Calculated properties

IrRh₃ [P6̄m2] | PET-OMat-S (machine-learned potential) | formation energy from the elements 0.03 eV/atom